tetragonal TiAlN2 (space group I4_1/amd, no. 141), bound He–vacancy pair, with the vacancy on the Al site,
functional: r²SCAN
remark: not checked against measurements; the lone vacancy reconstructs, with one Ti atom moved from its own site to a site of Al
base-10 logarithm of the number of vacancies per host atom needed to bind half of the helium atoms at 100 °C: -54.3
base-10 logarithm of the number of vacancies per host atom needed to bind half of the helium atoms at 400 °C: -30.1
base-10 logarithm of the number of vacancies per host atom needed to bind half of the helium atoms at 800 °C: -18.9

cubic nickel monoaluminide (NiAl) (space group Pm-3m, no. 221), bound He–vacancy pair, with the vacancy on the Ni site,
functional: PBEsol on rescaled r2SCAN geometries
remark: not checked against measurements
base-10 logarithm of the number of vacancies per host atom needed to bind half of the helium atoms at 100 °C: -39.1
base-10 logarithm of the number of vacancies per host atom needed to bind half of the helium atoms at 400 °C: -21.3
base-10 logarithm of the number of vacancies per host atom needed to bind half of the helium atoms at 800 °C: -13.1

RhSi (space group Pnma), He trapped at a vacancy of Rh
functional: RPBE on rescaled r2SCAN geometries
remark: not checked against measurements
base-10 logarithm of the number of vacancies per host atom needed to bind half of the helium atoms at 100 °C: -29.9
base-10 logarithm of the number of vacancies per host atom needed to bind half of the helium atoms at 400 °C: -16.8
base-10 logarithm of the number of vacancies per host atom needed to bind half of the helium atoms at 800 °C: -10.8

tetragonal dititanium nitride (Ti2N) (space group P4_2/mnm, no. 136), bound He–vacancy pair, with the vacancy on the Ti site,
functional: RPBE on rescaled r2SCAN geometries
remark: not checked against measurements
base-10 logarithm of the number of vacancies per host atom needed to bind half of the helium atoms at 100 °C: -25.3
base-10 logarithm of the number of vacancies per host atom needed to bind half of the helium atoms at 400 °C: -13.9
base-10 logarithm of the number of vacancies per host atom needed to bind half of the helium atoms at 800 °C: -8.6

tetragonal tungsten silicide (WSi2) (space group I4/mmm, no. 139), bound He–vacancy pair, with the vacancy on the Si site,
functional: r2SCAN+rVV10 on rescaled r2SCAN geometries
remark: not checked against measurements
base-10 logarithm of the number of vacancies per host atom needed to bind half of the helium atoms at 100 °C: -52.9
base-10 logarithm of the number of vacancies per host atom needed to bind half of the helium atoms at 400 °C: -29.6
base-10 logarithm of the number of vacancies per host atom needed to bind half of the helium atoms at 800 °C: -18.8